Simulation summary

Calculations on Cr3FeMn2O8 (R-3m) (temperature: 600 K) with r2SCAN+U yield a phononic part of the thermal conductivity for heat flow along the crystallographic a axis of 11 W/m·K, a phonon thermal conductivity along b of 11 W/m·K and a lattice thermal conductivity along [001] of 11 W/m·K. With r2SCAN, we obtain for CuCaN (P42/mmc) (temperature: 600 K) a phonon frequency below which 50% of the heat is carried of 123 1/cm and a phonon frequency below which 90% of the heat is carried of 238 1/cm. Calculations on CuLaBaSe3 (Pnma) with r2SCAN and r2SCAN+rVV10 yield a clamped-ion dielectric permittivity ε(∞) of 6.60, a lattice contribution to the permittivity ε_latt of 7.06, a n of 2.57, a birefringence magnitude of 0.171, a normal-incidence reflectance below the band gap of 0.193 and an optical polarizability of 25.7 Å³ per formula unit. Calculations on Zn5Nd (P6/mmm) with r2SCAN yield a maximum phonon frequency of 249 1/cm, an average phonon frequency of 131 1/cm, a θ_D (from mean phonon frequency) of 252 K, a widest gap in the phonon density of states of 0 1/cm, a zero-point energy (ZPE) of 24.4 meV per atom and a specific heat capacity at constant volume c_V (T = 298 K) of 0.306 J/(g K).